1. tungsten vanadium sulfide (W3VS8) in P-6m2, hexagonal, -0.75% biaxial strain in the (0001) plane: PBE+D3(BJ) magnetic moment per atom 0.1 μB per atom